Calculated properties

crystal & space group & system & functional & remark & result & experimental value \\
\hline
TiO$_2$(010) surface & #62 & slab thickness = 5.6 Å & MACE-MPA-0 (machine-learned potential) & doubtful & specific surface energy 0.24 J/m^2 & TiO2 (rutile, P42/mnm): mean surface energy 2.2 J/m² (surface enthalpy) \\
MnP$_2$SnS$_6$ & - & 2D slab & LDA & - & valence band maximum below the vacuum level 5.37 eV & - \\
TaTi$_3$Si$_4$ & #47 & tin substitutional on silicon (site 2 of 2), Sn doping level: 12.5% & r²SCAN & - & mean density of states in a window of roughly ±0.4 eV centred on E$_F$ 0.542 states/eV per atom & - \\
BePdF$_6$(11$\bar{2}$0) surface & #148 & slab thickness = 4.8 Å & LDA & - & calculated smallest valence-to-conduction band gap at the same k-point 0.515 eV & - \\